crystal & space group & system & method & remark & result \\
\hline
amorphous HfO2 with 6.7 OH per nm² & - & H2 adsorbed on a full inhibitor layer of butylphosphonic acid (bound by BuPO3H2 + OH* → PC4H10O3* + H2O; 3.3 per nm²), 1.19 nm² cell, gas at 10 Pa & transition-state theory on r²SCAN+rVV10 & this method missed its lab check on layers' densities and losses; one patch of a glass that a learned potential made & base-10 logarithm of the equilibrium fractional coverage of the intact adsorbate at 250 °C, without reactions -6.6 \\
wurtzite beryllium oxide & P6$_{3}$mc, No. 186 & Be-site Zn, charge -2 & r2SCAN & - & Zn–O interatomic distance (2 closest O neighbours) 1.98 angstrom; k$_{stretch}$(Zn–O) for the 2 nearest O atoms 7.6 eV/Å²; Zn–O distance (3rd nearest O atom) 2.09 angstrom; k$_{stretch}$(Zn–O) for the 3rd nearest O 4.5 eV/Å²; nearest-neighbor Zn–Be distance 2.12 angstrom; bond-stretching force constant k between Zn and its nearest Be neighbor 7.1 eV/Å² \\
bare (0001)-oriented ruthenium surface & - & Si atom (in ClSi; bonded to Cl, and to 3 Ru of the surface) of reacted SiH3Cl (split into ClSi (on Ru) and 3 × H (on Ru)), coverage 0.99 per nm² & r²SCAN+rVV10 & other products may be lower & r(Si-Cl) 2.04 angstrom; min. Si-Ru bond length (to surface) 2.33 angstrom; longest Si–Ru bond length to the surface 2.34 angstrom; height relative to the topmost heavy atom of the surface before adsorption 1.7 angstrom \\
aqueous-phase hydrolysis of the Sc-O linkage by water in the ScF$_{2}$(H$_{2}$O)-OSc(OH)$_{2}$(H$_{2}$O) cluster representing Sc$_{2}$O$_{3}$ & - & 3 further explicit waters, in pure water, hydrolysis & ωB97M-V/C-PCM//B3LYP-D4 & this method missed its lab check; includes the metal's uptake of water; the metal may hold too few waters; forms with a further bridge, which can be much lower, were left out & free energy of the pre-reaction complex with respect to the isolated reactants at 25 °C -105.5 kJ mol⁻¹; ΔG‡ (Sc–O cleavage, 25 °C, vs. separated reactants) -45.6 kJ mol⁻¹; ΔG of the product complex vs. separated reactants (25 °C) -69.5 kJ mol⁻¹ \\
H interstitial in 10:1:1 (In:Ga:Zn) amorphous In-Ga-Zn oxide & - & 177-atom sample no. 1, Fermi level at the conduction band minimum, against ½H2 & HISS & a learned potential made the glass; not checked against measurements; includes a lasting rearrangement of the glass & defect formation energy at the lowest-energy site (q = -1, OH beside two trapped electrons) 0.15 eV \\
the reaction AlCl2I* → AlClI* + Cl* on Al/Ni-terminated NiAl(110) & - & - & rev-vdW-DF2 & this method puts whole depositions too far uphill; a pose with a barely broken bond is lower & Δ$_{r}$E for separately adsorbed species 0.27 eV \\
*NiI$_{2}$ → *NiI + *I over Ni(111) & - & - & harmonic transition-state theory on RPBE//rev-vdW-DF2 & the saddle has no imaginary mode on a rigid slab & log10 of the forward rate constant in s⁻¹ at 200 °C 9.2; log10 of the forward rate constant in s⁻¹ at 300 °C 9.8; log10 of the forward rate constant in s⁻¹ at 400 °C 10.2; log10 of the backward rate constant in site⁻¹ s⁻¹ at 300 °C and unit coverages 11.3 \\
vanadium aluminum carbide & P6$_{3}$/mmc, No. 194 & Al-site Cu & r2SCAN & not checked against measurements & dissolution energy of Cu with elemental bulk Cu and Al as reference states 0.99 eV \\
Cl substituting for Ir at the metastable form of the coincidence interface of IrAl(110) with O-terminated α-quartz SiO2(0001) & - & one solute atom per 1.27 nm², matched at 10:6 surface cells, rotated by 0°, SiO2 strained by 1.4% and -0.6% & RPBE & not checked against measurements; an idealized interface, with no sites tried inside the SiO2; the partner has distorted; the clean interface may be only metastable; the solute relaxes over 1 Å off that site & minimum segregation energy over all sites, relative to a substitutional site in bulk IrAl (negative if bound) -5.17 eV \\
the gas-phase ion-pair formation e⁻ + BF(NH2) → B(NH2)⁺ + F⁻ + e⁻ & - & - & B2GP-PLYP-D3(BJ)//ωB97X-D3(BJ) & not checked against measurements & thermodynamic energy threshold E$_{thr}$ at 0 K 11.13 eV \\
gas-phase reaction BCpMe2 → BCpMe + Me & - & - & a collision-limit estimate on ωB97M-V//PBE0-D3(BJ) & not checked against measurements & maximum possible log10 k∞ at 200 °C, k∞ in s⁻¹ -25.9; maximum possible log10 k∞ at 300 °C, k∞ in s⁻¹ -18.1; maximum possible log10 k∞ at 400 °C, k∞ in s⁻¹ -12.7 \\
the aqueous cleavage of the Si-N bond of Si(OSiH3)3-NHSiH3 (a cluster model of silicon oxynitride) by HF2⁻ & - & 3 further explicit waters, etchant at 1 mol/L, associative path & LC-ωPBE-D3(BJ)/SMD//B3LYP-D4 & this method missed its lab check & free energy of the pre-reaction complex with respect to the isolated reactants at 25 °C 33.0 kJ mol⁻¹; G(TS1) − G(separated reactants) for Si–F formation at 25 °C 54.0 kJ mol⁻¹; relative free energy ΔG of the adduct IM1 at 25 °C (separated reactants taken as zero) 36.5 kJ mol⁻¹; Gibbs free energy of the second transition state (H transfer) relative to the separated reactants at 25 °C 45.7 kJ mol⁻¹; Gibbs energy ΔG of the 2nd intermediate (addition complex) relative to the infinitely separated reactants at 25 °C 14.0 kJ mol⁻¹; TS3 free energy vs. free reactants (Si-N bond rupture, 25 °C) 29.6 kJ mol⁻¹ \\